crystal & functional & remark & electron injection barrier [eV] & hole injection barrier [eV] \\
\hline
TaRu (111) (P4/mmm) contact to ZrO2 (111) (P21/c) & r2SCAN+rVV10 with HSE06 band edges & this method failed a lab check: a barrier's change between two metals on one substrate & 0.93 & 4.27 \\